{"compound": "Co2ZnSe4", "space_group": "Fd-3m", "method": "HSE", "calculated band gap [eV]": 1.08}